DFT results

Formula, Symmetry, Theory, Density of states at the Fermi level [states/eV per atom]
tetragonal ordered Zn0.5Cd0.5O, "P4/mmm, no. 123", PBEsol, 0.058